| compound | system | method | remark | result |
|---|---|---|---|---|
| (0001) face of wurtzite-structure ZnO after hydroxylation, carrying 5.6 OH bridges per nm² | surface Zn atom (bonded to 4 O; 1.2 Å below the adsorbate-free surface's top heavy atom; one of 3 alike) beside the adsorbed product of the step O-H* + GaMe3 → O-GaMe2* + CH4, adsorbed at an areal density of 0.92/nm² | r2SCAN ΔSCF on r2SCAN+rVV10 geometries | its lab check passed, but had no case like this; the slab has an unscreened polarization field; the slab's own field lowers the top's lines by roughly 0.2 eV against the substrate's; the product may have lower forms | Zn 2p3/2 CLS relative to the substrate component 0.59 eV; initial-state part of BE(Zn 2p3/2) − BE(substrate Zn 2p3/2) 0.36 eV |
| bare amorphous InGaZnO4 | surface Zn atom (bonded to 3 O, and to C of the adsorbate; 1.7 Å below the adsorbate-free surface's top heavy atom) beside reacted MgCp2 (split into C5H5Mg (on O and Zn) and C5H5 (on In)), coverage 0.86 per nm² | PBEsol ΔSCF on r2SCAN+rVV10 geometries | its lab check passed, but had no case like this; one small patch, and a learned potential made the glass; other products may be lower | Zn 2p3/2 CLS relative to the substrate component 0.37 eV |